[GGA-PBEsol] TaMo2S6, neutral molybdenum vacancy (VMo) (site 1 of 2) in a sheet, cell size N_atoms = 27: workfunction = 5.85 eV
[GGA-PBEsol] eulytite (bismuth orthosilicate), nickel-on-bismuth substitution (NiBi), sublattice concentration 1/8: total magnetic moment per cell = 3 μB, maximum local spin moment = 1.742 μB